First-principles data

crystal & system & theory & remark & shortest hydrogen-bond length from H to its acceptor (accepted from N) [Å] & height above the adsorbate-free surface's top heavy atom [Å] \\
\hline
GaN(10-10) slab with each top Ga terminated by a single NH2 and each top N by a single H & F atom (no bond to the surface; accepting 3 H bonds from N) of reacted HF (split into F (with no bond to the surface) and H (on N)), coverage = 1.01/nm2 & r²SCAN+rVV10 & other products may be lower & 1.44 & 0.4 \\